Computed values

Formula	Space group	System	Method	EA [eV]	experimental value
(001) tetragonal rutile SnO$_{2}$ surface	-	slab thickness = 4.8 Å	PBE+D3	5.9	SnO2 (P42/mnm): electron affinity = 5 eV
(11$\bar{2}$0) In$_{2}$AsSb surface	P3m1	slab thickness = 6.7 Å	PBE+D3(BJ)	4.3	-
(100) Al$_{3}$PAs$_{2}$ surface	I$\bar{4}$m2	slab thickness = 3.9 Å	r2SCAN	3.7	-
(11$\bar{2}$0) InGaMgO$_{4}$ surface	R3m	slab thickness = 5.1 Å	LDA	4.6	-